Simulation summary

formula  symmetry  method  result
BaY4Te6  Cmcm  r2SCAN+rVV10  5p-projected electron count per Ba site in the occupied bands 6.0; band center ε_5p − EF of occupied Ba states -14.37 eV; 4d-projected electron count per Y site in the occupied bands 2.1; 5s-projected electron count per Te site in the occupied bands 1.7; band center ε_5s − EF of occupied Te states -12.08 eV; 5p-projected electron count per Te site in the occupied bands 4.7
BaAgGa11  C2/m  r²SCAN  real part of the dielectric function at 633 nm -33; imaginary part of the dielectric constant at a wavelength of 633 nm 34
C14H12BrNO4  C2  r2SCAN+rVV10  ⟨V_Bader⟩(C) 9.8 Å3; ⟨V_Bader⟩(H) 5.4 Å3; ⟨V_Bader⟩(O) 16.3 Å3; ⟨V_Bader⟩(N) 12.1 Å3; ⟨V_Bader⟩(Br) 38.9 Å3
KAsO2 (potassium arsenite)  Pbcm  r²SCAN  electron effective mass m* 2.30 mₑ
ScHfGe  P4/nmm  r²SCAN  ⟨q_Bader⟩(Sc) 1.53 e; ⟨q_Bader⟩(Hf) 0.51 e; ⟨q_Bader⟩(Ge) -2.04 e
CsTl2ZnBr5  I4/mcm  r2SCAN shifted to the HSE06 gap + spin-orbit coupling  refractive index extrapolated to infinite wavelength 2.04; high-frequency dielectric constant ε∞ 4.18; real part of the complex refractive index at 589 nm 2.13; long-wavelength birefringence 0.038; Δn(589 nm) 0.054; νd 17
RbHgSb  P63/mmc  r2SCAN+rVV10  electric field gradient Vzz at Rb -0.88 ×10²¹ V/m²; asymmetry parameter η of the Rb EFG tensor 0.00; Rb NQCC (absolute value) 2.83 MHz; highest ν_NQR(Rb) 1.42 MHz; electric field gradient Vzz at Sb -34.4 ×10²¹ V/m²; asymmetry parameter η of the Sb EFG tensor 0.00
wurtz-kesterite Li2ZnSnSe4  -  r²SCAN  density of states effective mass for electrons 0.34 mₑ; effective density of states at the conduction band edge at room temperature 5e+18 cm^-3; energy offset of the second conduction band from the first 0.29 eV; hole effective mass mh* 1.1 mₑ; DOS effective mass m*_DOS (holes) 1.3 mₑ; effective valence band density of states (300 K) 3.8e+19 cm^-3